First-principles data

When Ni4InSb (P-6m2) is calculated with vdW-DF-cx, the density of states within about 0.2 eV of the Fermi level is 0.625 states/eV per atom.
When AuIn4 (Ccce) is calculated with PBE, the formation energy is -0.12 eV/atom.
We ran PBE on HfNbZrTiO8 (I-4) (remark: doubtful: the cell and its end members may not have kept one structure) and found that its energy of mixing from Hf2ZrTiO8 and Nb2ZrTiO8 in the I-42m structure is -3.119 meV/atom.
When SnMoS4 (Cm) is calculated with PBE+D3(BJ), the mean spacing of the layers is 5.605 Å.
We ran LDA on the (11-20) surface of V2CO (R-3m) (4.4 Å film) and found that its computed band gap is 0.00 eV.
When a sheet of Bi2BrI5 (Cm) (1 layer) is calculated with PET-OMat-S+D3(BJ) (machine-learned potential), the cleavage energy is 0.18 J/m2.
When NaLi3H8O4Cl4 (C2/m) is calculated with SevenNet-0 (machine-learned potential), the formation energy is -1.41 eV/atom.
We ran PBE on a neutral vacant Ga site (Va(Ga)) (site 6 of 6) in Ga3PAs2 (P3m1) (36-atom cell, from the pure elements) and found that its formation energy is 3.15 eV.
We ran revPBE on a two-dimensional (2D) nanosheet of WMoS4 and found that its electron affinity is 4.06 eV.
We ran PW91 on a two-dimensional (2D) nanosheet of Ga6Se3Te2S (remark: doubtful) and found that its ionization potential is 5.70 eV.
We ran PBEsol on V substituting for Ti (site 1 of 2) in Ti3W3C5 (Cm) (1 in 9) and found that its substitution energy is 1.15 eV.
When Ni (Fm-3m) is calculated with LDA, the lattice constant a is 3.426 Å, the density is 9.696 g/cm³, the mean distance to the nearest neighbour is 2.422 Å and the shortest distance between two atoms is 2.422 Å. When it is measured, a = 3.52 Å (fcc, 298 K) and the density is 8.9 g/cm³ (fibre).
When a neutral S vacancy (site 5 of 6) in WMo2S6 (Cm) (27-atom cell, from the pure elements) is calculated with PBE (remark: doubtful: it includes the strain energy of another functional's geometry), the formation energy is 2.55 eV.
We ran rev-vdW-DF2 on neutral Mo on the Te site (Mo(Te)) in 2H-MoTe2 (P63/mmc) (under -2% of biaxial strain in the (0001) plane, 24-atom cell) and found that its mean outward shift of the defect site's first shell of neighbours is -0.148 Å and its largest shift of a host atom is 0.149 Å.
When a neutral vacant Si site (Va(Si)) (site 5 of 5) in SnSi5C6 (P3m1) (36-atom cell, from the pure elements) is calculated with PBE+D3 (remark: doubtful: it includes the strain energy of another functional's geometry), the formation energy is 7.10 eV.
When Cu4InGa3O8 (P-3m1) is calculated with PBEsol, the shear modulus (Hill average) is 51.97 GPa, the Young's modulus (Hill average) is 140.3 GPa, the elastic constant C11 is 210.9 GPa and the elastic constant C12 is 86.84 GPa.
We ran HSE06@PBE on a two-dimensional (2D) nanosheet of Ga2TeSe (P3m1) (1 layer) (remark: doubtful) and found that its ionization potential is 5.80 eV.
When hexagonal Ag2O (P-3m1) is calculated with MACE-MPA-0 (machine-learned potential), the formation energy is -0.07 eV/atom. As measured, Ag2O (Pn-3m) has a formation enthalpy of -30.56 kJ/mol (298 K).
When a neutral vacant In site (Va(In)) (site 1 of 3) in In3AlN4 (P3m1) (32-atom cell, from the pure elements) is calculated with PBE, the formation energy is 5.83 eV.
When In4Te3S (Pm) is calculated with PBE+D3(BJ) (remark: doubtful: the gap is so narrow that the bands may be inverted), the electron effective mass is 0.13 m_e.
We ran PBE+D3(BJ) on a sheet of Janus PtSSe (P3m1) (1 layer) and found that its cleavage energy is 0.64 J/m2.
When Cl substituting for S in NiSbS (P213) (1 in 8) is calculated with optB88-vdW, the density of states within about 0.4 eV of the Fermi level is 0.420 states/eV per atom.
When Cd2Zn2TeSe3 (Fmm2) is calculated with PBE, the volume is 28.0 Å³/atom.
When a two-dimensional (2D) nanosheet of ZrTiSn2S4Se4 is calculated with MS2, the computed band gap is 0.00 eV.